Calculated properties

tetragonal Sr₃Ti₂O₆ (#139) by r2SCAN meta-GGA -> heat of formation -3.15 eV atom⁻¹
monoclinic LaSi₅ (#12) by r2SCAN meta-GGA -> heat of formation -0.16 eV atom⁻¹
α-WO₃ (#129) by HSE06 hybrid DFT -> heat of formation -2.12 eV atom⁻¹; vs experimental value: WO3 (P21/c): formation enthalpy -201.45 kcal/mol (298 K, yellow form)
monoclinic Ca₂Ni₃O₈ (#12) by r2SCAN+U -> heat of formation -1.59 eV atom⁻¹
A15 Mo3Si (Pm-3n) by r2SCAN meta-GGA -> heat of formation -0.33 eV atom⁻¹; vs experimental value: formation enthalpy -125.2 kJ/mol, or -0.3244 eV/atom (single crystal, 298 K)
triclinic Gd₂Ni(SO₄)₂(TeO₃)₂ (#2) by r2SCAN+U -> heat of formation -2.12 eV atom⁻¹
monoclinic Na₅Ni₉O₁₆ (#10) by r2SCAN meta-GGA -> heat of formation -1.28 eV atom⁻¹
monoclinic CaAl₂O₄ (#11) by r2SCAN+rVV10 -> heat of formation -3.38 eV atom⁻¹; vs experimental value: CaAl2O4 (orthorhombic): formation enthalpy -2326 kJ/mol
tetragonal Ta₄NiGa (#124) by r2SCAN meta-GGA -> heat of formation -0.29 eV atom⁻¹
manganochromite (MnCr₂O₄) by r2SCAN+U -> heat of formation -2.34 eV atom⁻¹
SrCaCl2F2 (P4/nmm) by r2SCAN meta-GGA -> heat of formation -3.55 eV atom⁻¹
Ti8O13 (C2/m) by r2SCAN meta-GGA -> heat of formation -3.21 eV atom⁻¹
rhombohedral Sc₃Fe₈Al (#160) by r2SCAN meta-GGA -> heat of formation -0.15 eV atom⁻¹
Zr5As2Te4 (R-3m) by r2SCAN+rVV10 -> heat of formation -1.17 eV atom⁻¹
rhombohedral SrB₂S₄ (#148) by r2SCAN meta-GGA -> heat of formation -1.09 eV atom⁻¹
YHf3N4 (Cmmm) by r2SCAN meta-GGA -> heat of formation -1.91 eV atom⁻¹
orthorhombic Ca₂VO₄ (#55) by r2SCAN+U -> heat of formation -3.02 eV atom⁻¹
rhombohedral Ni₅O₈ (#166) by HSE06 hybrid DFT -> heat of formation -0.97 eV atom⁻¹
orthorhombic SrZn (#62) by r2SCAN meta-GGA -> heat of formation -0.21 eV atom⁻¹
cubic AlN (#216) by r2SCAN meta-GGA -> heat of formation -1.62 eV atom⁻¹; vs experimental value: AlN (P63mc): formation enthalpy -76.5 kcal/mol (298 K)
monoclinic Cu₂CoO₄ (#12) by r2SCAN meta-GGA -> heat of formation -0.77 eV atom⁻¹
AgPtO2 (P2/m) by r2SCAN meta-GGA -> heat of formation -0.46 eV atom⁻¹
KCaBO3 (C2/c) by r2SCAN meta-GGA -> heat of formation -2.77 eV atom⁻¹
Ca2Cu6P5 (I4/mmm) by r2SCAN meta-GGA -> heat of formation -0.55 eV atom⁻¹